Task: estimate the ωB97X-D3(BJ) result for the product complex of the gas-phase reaction Ru(EtCp)(dmpd) + Si(NH2)4 → Ru(NHSi(NH2)3)(EtCp) + Hdmpd (singlet; second reactant: a molecular model of an amino group; surface modeled: silicon nitride; Hdmpd: 2,4-dimethyl-1,3-pentadiene, dmpd: 2,4-dimethylpentadienyl).
Answer: Ru-C distance (bond that the reaction breaks) 2.13 Å, Ru-C Mayer bond order (bond that the reaction breaks) 2.43, H-N distance (bond that the reaction breaks) 2.60 Å, H-N Mayer bond order (bond that the reaction breaks) 0.00, Ru-N distance (bond that the reaction forms) 2.08 Å and Ru-N Mayer bond order (bond that the reaction forms) 0.62

Task: estimate the ωB97X-D3(BJ) result for the gas-phase ligand exchange Ru(C2H5)Cp(CO)2 + Al(CH3)3 → Ru(CH3)Cp(CO)2 + Al(C2H5)(CH3)2.
Answer: Ru-C distance (new bond in the first product) 2.12 Å, Ru-C Mayer bond order (new bond in the first product) 0.94, Hirshfeld charge on the Ru in the first product 0.33 e, Al-C distance (new bond in the second product) 1.96 Å, Al-C Mayer bond order (new bond in the second product) 1.01 and Hirshfeld charge on the Al in the second product 0.58 e